Simulation summary

Crystal; Symmetry; System; Theory; Remark; net magnetization [μB per atom]; measured
CaMnAsBi; I-4m2; on the lattice of BaMnAsBi; r²SCAN; -; 0.0; -
NaCrMoS4; P2/m, no. 10; -; GGA-PBEsol; doubtful; 0.2; -
MnSbS3; R-3; -2.4% biaxial strain in the (0001) plane; rVV10; -; 0.0; -
CoTi; Pm-3m, no. 221; keeping the CoFe lattice; LAK; -; 0.4; -
ZrNbTi2O8; C222, no. 21; (010)-plane biaxial strain: +2.4%, cell clamped out of plane; GGA-PBE; -; 0.1; -
RbNa3Mn2F12; P-4m2; -; PBE+U; -; 0.3; -
LiMg2Co3O8; R3m, no. 160; -; GGA-PBEsol; -; 0.1; -
BaNbMnSb2; I-4m2; -; GGA-PBEsol; -; 0.4; -
H2PbFe2As2O10; C2/m; -2% biaxial strain in the (100) plane; GGA-PBE; -; 0.5; -
CsCl-type cobalt monosilicide; -; -; revPBE; -; 0.3; -
Ba2CaCr2O7; Cmcm, no. 63; -; r²SCAN; -; 0.3; -
MnO2 (manganese dioxide); P42nm, no. 102; biaxially strained by -1.5% in the (001) plane; PBEsol+U; -; 0.0; -
V2W2Se7Te; P3m1; on the lattice of Ta2W2Se7Te; PBE+D3(BJ); -; 0.1; -
MgCoO2; Pmmm, no. 47; -; AM05; -; 0.0; -
AuAgCo2In2; P-6m2, no. 187; -; GGA-PBE; not the ground state; 0.4; -
MnGeSSe; Pmn21, no. 31; -; rev-vdW-DF2; -; 1.2; -
YCr6Ge6; P6/mmm; -; GGA-PBE; -; 0.0; -
BiFeO3 (bismuth ferrite); R3c, no. 161; biaxially strained by -0.5% in the (0001) plane; r²SCAN; not the ground state; 0.9; BiFeO3 (perovskite): saturation moment per atom = 0.01 μB (in a saturating field, 5 K, weak ferromagnetism of canted antiferromagnet, epitaxial film, SQUID magnetometry)
L12 Fe3Ga; Pm-3m, no. 221; ε_[001] = -1.5%, uniaxial; GGA-PBEsol; -; 1.7; -
manganese titanate-II; -; -; PBE+U; -; 0.0; -
Fe3N4; Fd-3m, no. 227; -; r²SCAN; -; 0.2; -
Sr2ZrRuO6; I4/m; +1.5% biaxial strain in the (001) plane; r²SCAN; -; 0.2; -
CoAg2Cu; Pmm2, no. 25; biaxially strained by +3% in the (001) plane; GGA-PBE; -; 0.4; -
TiMo2ReS8; P3m1, no. 156; (0001)-plane biaxial strain: +3%, cell clamped out of plane; PBE+D3(BJ); -; 0.0; -